Calculated properties

Formula	System	Functional	Remark	Binding energy E_b of the carbon 1s level with respect to the Fermi energy after calibration to one experimental line [eV]
bare TiN(100)	C atom (bonded to H and 2 N) of intact adsorbed imidazole, coverage 0.86 per nm²	PBEsol ΔSCF on r2SCAN+rVV10 geometries	its lab check passed, but had no case like this; the hole is probably overscreened in this small cell	286.71